DFT results

r²SCAN run on amorphous InGaZnO4, Ga atom (bonded to 5 O; 2.99 Å from the defect) at interstitial H (charge +1; as a hydroxyl; nearest metals In at 2.4 Å, Zn at 2.5 Å, Zn at 2.6 Å, In at 2.6 Å and Ga at 2.7 Å) (remark: such values missed their lab check; a learned potential made the glass) finished: C_Q(⁷¹Ga) = -18.1 MHz, quadrupole asymmetry parameter η = 0.28